Simulation summary

Crystal & Space group & Theory & Formation energy [eV per atom] \\
\hline
Zr₃Pt₄P₄ & I4̄2m & GGA-PBEsol & -0.81 \\